## ordered PbZr0.5Ti0.5O3 in I4mm, -2.4% equibiaxial strain in (001)
r²SCAN results
remark: doubtful
mean biaxial stress (tension positive): -3.374 GPa

## ordered Sc0.8In0.2N in R-3m, -3% equibiaxial strain in (0001)
GGA-PBE results
mean biaxial stress (tension positive): -15.09 GPa

## LaRe3Si2 in P6/mmm, +3% biaxial strain in the (0001) plane
GGA-PBEsol results
mean biaxial stress (tension positive): 8.790 GPa

## ordered GeS0.5Se0.25Te0.25 in Pm, -2% equibiaxial strain in (001)
rev-vdW-DF2 results
mean biaxial stress (tension positive): -2.260 GPa

## YZn3PAs2 in P-6m2, +2.25% biaxial strain in the (11-20) plane
LDA results
mean biaxial stress (tension positive): 2.355 GPa

## CuZn2ScSe4 in I-42m, -2% equibiaxial strain in (001)
GGA-PBE results
remark: doubtful
mean biaxial stress (tension positive): -1.057 GPa

## LaYTe6 in Amm2, ε_biax = +2.4% in the (001) plane, all other strains zero
PBE+D3(BJ) results
mean biaxial stress (tension positive): 3.294 GPa

## ordered Ba0.5Sr0.5HfO3 in P4/mmm, ε_biax = +3% in the (001) plane, all other strains zero
r²SCAN results
mean biaxial stress (tension positive): 11.23 GPa

## AgCuNiSn in F-43m, ε_biax = +1.5% in the (001) plane, all other strains zero
GGA-PBE results
remark: doubtful
mean biaxial stress (tension positive): 3.363 GPa

## ordered W0.8Mo0.2N in P-6m2, -1.6% equibiaxial strain in (0001)
GGA-PBEsol results
mean biaxial stress (tension positive): -11.74 GPa

## Ba4HfO6 in R-3c, ε_biax = +1% in the (0001) plane, all other strains zero
GGA-PBE results
mean biaxial stress (tension positive): 1.656 GPa

## ordered Ge1.5Si1.5N4 in R3, -2.4% equibiaxial strain in (10-10)
GGA-PBEsol results
mean biaxial stress (tension positive): -11.01 GPa

## CuZnCr4O8 in I-4m2, +2.4% equibiaxial strain in (100)
GGA-PBEsol results
remark: doubtful
mean biaxial stress (tension positive): 6.433 GPa

## Ge2N2O in Cmc21, +3% equibiaxial strain in (001)
GGA-PBE results
mean biaxial stress (tension positive): 5.988 GPa

## stannite Cu2CdSnSe4 in I-42m, +1% biaxial strain in the (001) plane, other dimensions held
GGA-PBEsol results
remark: doubtful
mean biaxial stress (tension positive): 1.250 GPa

## CdZn2O3 in Imm2, ε_biax = +1.5% in the (100) plane, all other strains zero
GGA-PBE results
mean biaxial stress (tension positive): 3.733 GPa

## AgInCuSn in Pm, -1.2% biaxial strain in the (001) plane
GGA-PBEsol results
remark: doubtful
mean biaxial stress (tension positive): -1.057 GPa

## CoNi4Si10 in I4/mmm, +1% equibiaxial strain in (001)
GGA-PBE results
remark: doubtful
mean biaxial stress (tension positive): 1.464 GPa

## TiCoGe in P-62m, -1.2% equibiaxial strain in (11-20)
GGA-PBE results
remark: doubtful
mean biaxial stress (tension positive): -3.421 GPa

## ordered Mo0.5W0.5O3 in P4mm, +2.4% equibiaxial strain in (110)
CHGNet 0.3.0 (machine-learned potential) results
mean biaxial stress (tension positive): 7.580 GPa

## CoNi2Cu in P2/m, -2.4% equibiaxial strain in (010)
GGA-PBEsol results
remark: doubtful
mean biaxial stress (tension positive): -10.87 GPa

## AgGaSSe in Pm, -2.25% equibiaxial strain in (010)
PBE+D3(BJ) results
mean biaxial stress (tension positive): -3.189 GPa

## ordered W0.5Mo0.5S0.75Te1.25 in Pm, -3.6% equibiaxial strain in (001)
rev-vdW-DF2 results
mean biaxial stress (tension positive): -8.037 GPa

## Ge2Ga2Te5 in P-3m1, ε_biax = +3% in the (0001) plane, all other strains zero
rev-vdW-DF2 results
mean biaxial stress (tension positive): 2.624 GPa